Computed values

Q: What does PBE give for CoNiSi4 in P4/mmm?
A: The DOS within ~0.2 eV of E$_{F}$ is 0.199 states/eV per atom.

Task: estimate the LDA result for the (010) surface of orthorhombic Ta$_{2}$O$_{5}$ in Cmmm (d$_{slab}$ = 13.0 Å).
Answer: EA 5.1 eV
In the lab, Ta2O5 (phase not stated) shows an electron affinity of 3.3 eV.

Task: estimate the PBEsol result for monoclinic Y$_{2}$Sc$_{2}$InN$_{5}$ in C2/m.
Answer: computed E$_{g}$ 0.7 eV

Task: estimate the PBEsol result for the (110) surface of cubic Li$_{2}$PdGa in F$\bar{4}$3m (d$_{slab}$ = 10.6 Å).
Answer: DOS within ~0.2 eV of E$_{F}$ 0.348 states/eV per atom

Q: What does MACE-MPA-0 (machine-learned potential) give for tetragonal FeCo$_{2}$Pt$_{3}$ in P4/mmm (remark: without LO-TO splitting)?
A: The maximum zone-center phonon frequency (no LO-TO splitting) is 236 cm⁻¹.

Q: What does MACE-MPA-0 (machine-learned potential) give for trigonal CuGaOS in P3m1?
A: The E$_{f}$ is -0.8 eV/atom.

Task: estimate the PBE result for Au in Fm-3m.
Answer: DOS within ~0.2 eV of E$_{F}$ 0.282 states/eV per atom and Fermi-surface average of v$_{F}$ 13.47 10⁵ m/s

Q: What does PBEsol give for PbO-type FeTe?
A: The DOS within ~0.2 eV of E$_{F}$ is 0.763 states/eV per atom, the Fermi-surface average of v$_{F}$ is 2.785 10⁵ m/s, the DOS spin polarization near E$_{F}$ is 10.41 % and the largest on-site spin moment is 1.963 μB.
Measurements on it find an ordered moment of 2 μB (for Fe).

Task: estimate the PBEsol result for the (110) surface of tetragonal Hf$_{2}$CN in P4/mmm (d$_{slab}$ = 4.6 Å).
Answer: mean distance to the closest neighbouring atom 2.193 Å, film thickness t from the outermost nuclear positions 2.364 Å and shortest interatomic distance d$_{min}$ 2.149 Å

Q: What does PBEsol give for the (110) surface of chalcopyrite CdSnAs2 in I-42d (4.3 Å film)?
A: The computed smallest valence-to-conduction band gap at the same k-point is 1.143 eV.
In the lab, bulk CdSnAs2 (chalcopyrite, I-42d) shows a band gap of 0.26 eV.

Q: What does HSE03 give for the (010) surface of SnGeO4 in P21/c (9.3 Å film)?
A: The ionization potential (IP) is 9.2 eV.

Task: estimate the SevenNet-0 (machine-learned potential) result for F substituting for O (next to 4 Mg and 2 Zn) in MgZnO2 in P4/mmm (1 in 16).
Answer: substitution energy E$_{sub}$ 1.0 eV